With OFR2, we obtain for a thallium substitutional on indium in InLaPo$_2$ (Amm2, #38) (1 in 6) (remark: doubtful: it includes the strain energy of another functional's geometry) an energy of substitution of 0.1 eV.

Calculations on an yttrium substitutional on zirconium in ZrGeSSe$_3$ (Cmc2$_1$, #36) (1 in 6) with TM (remark: doubtful: it includes the strain energy of another functional's geometry) yield an energy of substitution of 0.1 eV.

With mBEEF, we obtain for a silver substitutional on indium in InNb$_6$Ta (Pm$\bar{3}$, #200) (1 in 4) (remark: doubtful: it includes the strain energy of another functional's geometry) an energy of substitution of 1.2 eV.

Calculations on an osmium substitutional on iron in Rh$_4$Fe (I4/mmm, #139) (1 in 5) with DFT (PBEsol) (remark: not the ground state) yield an energy of substitution of 0.0 eV.

Calculations on a germanium substitutional on silicon in IrSrSi (P2$_1$3, #198) (1 in 8) with r²SCAN+D3(BJ)-ATM yield an energy of substitution of 0.4 eV.

With SOGGA, we obtain for a beryllium substitutional on silicon (site 1 of 2) in 4H-carborundum (P6$_3$mc, #186) (1 in 36) (remark: doubtful: it includes the strain energy of another functional's geometry) an energy of substitution of 3.9 eV.

With PET-OMat-S (machine-learned potential), we obtain for a scandium substitutional on niobium in rocksalt columbium carbide (Fm$\bar{3}$m, #225) (1 in 16) an energy of substitution of -0.9 eV.

Calculations on a cesium substitutional on potassium (12-fold site) in Tl$_{13}$Na$_3$K$_8$ (R$\bar{3}$m, #166) (1 in 8) with DFT (PBEsol) yield an energy of substitution of 0.1 eV.